{"formula": "hydroxylated α-cristobalite SiO2(101) with 4.9 single silanols per nm²", "case": "reaction O-Co(iPr-amd)* + N2H4 → O-Co(NHNH2)* + HiPr-amd (co-reactant's ligand exchange; following O-H* + Co(iPr-amd)2 → O-Co(iPr-amd)* + HiPr-amd; the grafted Co is bonded to one O and one OH of the surface; iPr-amd = N,N'-diisopropylacetamidinato), 1.63 nm² cell", "xc": "rev-vdW-DF2//r2SCAN+rVV10", "remark": "not checked against measurements; the reference surface isn't in its lowest form; the reference surface relaxed to a lower form", "adsorption energy before reaction (negative if bound) [eV]": -1.25, "reaction energy (from the separated reactants to the separated products) [eV]": 0.37, "reaction energy (from the separated reactants to the separated products, at the best site found) [eV]": 0.28, "reaction energy (from the separated reactants to the adsorbed products, before desorption) [eV]": -1.20, "desorption energy of the gaseous product [eV]": 1.57}